| crystal | symmetry | case | theory | remark | electron affinity (EA) [eV] |
|---|---|---|---|---|---|
| monoclinic barium thorium silver selenide Ba2ThAg2Se5 | No. 12 | (010) face, 8.7 Å slab | HSE | - | 2.93 |
| As2O3 | - | atomically thin sheet | LDA | - | 2.59 |
| hexagonal cesium yttrium thallium selenide CsY2TlSe4 | No. 187 | (11-20) face, 6.2 Å slab | optPBE-vdW | - | 2.76 |
| PtTe2 | P63mc | sheet, 1 layer | HISS+SOC | - | 3.99 |
| monoclinic ordered In0.5Al0.5P0.25Sb0.75 | No. 8 | (010) face, 8.7 Å slab | LDA | - | 4.13 |
| InAl4As2Sb3 | Cm | (010) surface, 6.4 Å film | rMS-RPBEl | - | 4.74 |
| Ga6P5Sb | Cm | (010) surface, 11.7 Å film | r2SCAN+rVV10 | - | 4.30 |
| monoclinic Nb2Sn3S7Se3 | No. 8 | atomically thin sheet, thickness of 2 layers | r²SCAN | - | 5.58 |
| monoclinic cadmium mercury telluride CdHg2Te3 | No. 9 | (010) face, 13.8 Å slab | N12 | - | 4.18 |
| Hg5SeTe4 | I-4 | (100) surface, 20.3 Å film | HSE12s | - | 4.52 |
| Na2CdSiSe4 | I-42m | (001) surface, 9.9 Å film | r2SCAN+rVV10 | - | 5.59 |
| monoclinic yttrium indium selenide YInSe3 | No. 11 | (010) face, 8.3 Å slab | GGA-PBEsol | - | 4.36 |
| BaSn2O3 | Imma | (001) surface, 5.1 Å film | optPBE-vdW | - | 3.18 |
| Rb2O | - | (10-10) film, about 14 Å thick, with Cs for the outermost Rb | HSE12s | - | 1.26 |
| monoclinic Mg3SSe2 | No. 9 | (010) face, 18.6 Å slab | HSE | - | 2.98 |
| ordered In0.75Ga0.25Se0.75S0.25 | - | neutral Se-site vacancy (V_Se) (site 3 of 3) in a sheet, 32-atom supercell | r²SCAN | doubtful | 4.36 |
| In4GaP4As | Imm2 | (010) surface, 8.2 Å film | r²SCAN | - | 3.94 |
| orthorhombic Al3PAs2 | No. 44 | (010) face, 11.9 Å slab | PBE0@PBE | - | 3.76 |
| InGa2AlO6 | R-3 | (11-20) surface, 7.8 Å film | GGA-PBEsol | - | 5.18 |
| monoclinic Al2PN | No. 8 | (010) face, 5.2 Å slab | HSE06@PBE | - | 3.45 |
| trigonal ordered YCuGe0.5Sn0.5 | No. 156 | (11-20) face, 4.4 Å slab | BEEF-vdW | - | 3.62 |
| tetragonal magnesium telluride MgTe | No. 136 | (100) face, 15.5 Å slab | revTPSS | - | 3.55 |
| rhombohedral Sr2TeBr2 | No. 166 | atomically thin sheet, 1-layer | r²SCAN | - | 2.76 |
| Mg2Cr2O7 | - | (110) film, about 15 Å thick (on the ordered crystal's own axes) | HISS | doubtful | 4.54 |
| rhombohedral ordered Hg0.4Zn0.6Se0.2Te0.8 | No. 160 | (11-20) face, 6.5 Å slab | GGA-PBEsol | - | 4.02 |
| Rb2NbO3F | - | (100) film, about 10 Å thick, with Cs for the outermost Rb | optB88-vdW | - | 3.44 |
| ScPbIO6 | P312 | (11-20) surface, 8.1 Å film | mBEEF | - | 5.30 |
| monoclinic MgAg2SiSSe3 | No. 8 | (010) face, 4.1 Å slab | HSE | - | 3.13 |
| trigonal ordered Cd0.5Hg0.5S0.5Se0.5 | No. 156 | (11-20) face, 8.5 Å slab | HSE | - | 4.20 |
| orthorhombic strontium cadmium arsenide Sr2CdAs2 | No. 36 | (100) face, 6.6 Å slab | HLE16 | - | 3.31 |
| orthorhombic zirconium tin telluride ZrSnTe4 | No. 36 | atomically thin sheet, 1-layer | HSE06+D3(BJ) | - | 3.80 |
| Ca3SnSe4 | P4/mmm | (110) surface, 5.9 Å film | HSE | - | 2.29 |